Calculated properties

compound	space group	case	functional	minimum static SCPH frequency in the supercell at 300 K with a machine-learned potential corrected to r2SCAN [1/cm]	lowest static phonon frequency among unit-cell-doubling modes at 300 K from SCPH using an r²SCAN-corrected interatomic potential [1/cm]	static frequency of the lowest-lying zone-centre optic mode at 300 K by SCPH with an interatomic potential corrected to the r2SCAN level [1/cm]	SCPH static frequency of the lowest Γ-point optical mode (if polar) at 300 K with an r2SCAN-corrected MLIP [1/cm]	SCPH anharmonicity parameter σ at T = 300 K with an interatomic potential corrected to the r2SCAN+rVV10 level	SCPH phonon free energy at 300 K using a machine-learned potential corrected to r2SCAN [meV per atom]
ordered CuMg2.5Cd1.5I9	P321, no. 150	temperature: 300	self-consistent phonons (a learned potential corrected by r2SCAN+rVV10, on DFT's structure as the potential relaxed it when warm)	16	16	30	30	0.33	-64.9